DFT results

formula  case  functional  remark  result
reaction AlH3(N(CH3)3)* → AlH2(N(CH3)3)* + H* on Al-terminated RuAl(100) precovered with 5.6 Cl per nm²  simulation cell of 1.07 nm² in the surface plane  rev-vdW-DF2  this method missed its lab check on clean surfaces' barriers; the search may have missed a lower arrangement of the layer  activation barrier from the adsorbed reactant 0.60 eV; energy of the transition state less that on the clean surface, both relative to the gas -1.34 eV
hexagonal gallium nitride  substitutional lithium impurity at the gallium site next to a substitutional phosphorus impurity at the nitrogen site, charge -2, C3v symmetry, local vibrational mode: the 5th highest of 7, mostly of atoms other than the defect's Li, 2-fold degenerate, in a phonon gap  r2SCAN  its lab check passed, but had no case like this  harmonic wavenumber 469 cm-1
CH₂CH₂OH adsorbed on O-precovered Ru(0001) with 9.8 O atoms per nm²  simulation cell of 1.02 nm² in the surface plane  rev-vdW-DF2  this method missed its lab check on clean surfaces  formation energy (against CH4(g), H2O(g) and H2(g)) 1.34 eV; change in adsorption energy from the clean surface (positive if weaker) 0.15 eV
a bilayer of BiTeCl (Te-Bi-Cl from the bottom) on BiTeCl (Cl-Bi-Te from the bottom) sliding from AcB CaB to AcB AbC stacking  sites lettered from the bottom, anions in capitals  rev-vdW-DF2  the same calculation in r2SCAN+rVV10 missed its lab check; sensitive to the choice of valence shells  width of a shear domain wall (Frenkel-Kontorova model) 2.60 nm